DFT results

## WNbCSn (P-3m1)
DFT (LDA) results
calculated VBM–CBM gap: 0.00 eV

## LiCsS (P4/nmm)
DFT-PBEsol results
bulk modulus B0: 22 GPa

## Al3NP2 (C222)
DFT (r2SCAN) results
harmonic average of the effective mass of holes over crystal directions: 0.516 m0

## NbTi3CN3 (Pmm2)
hybrid DFT (HSE06) results
remark: doubtful: it includes the strain energy of another functional's geometry
formation energy from the elements: -1.49 eV atom⁻¹

## Au5Ta (C2/m), P = 12 GPa
rev-vdW-DF2 results
DOS near EF (about ±0.2 eV): 0.439 states/eV per atom

## GaCoIrSc (F-43m)
vdW-DF3-opt1 results
lowest zone-center optical phonon frequency (negative if imaginary): 176.0 cm-1

## LuSbO4 (I4_1/a)
DFT-PBEsol results
volume: 12.0 Å³/atom

## AlKS3 (Cmc2_1)
DFT (r2SCAN) results
static k value: 16.7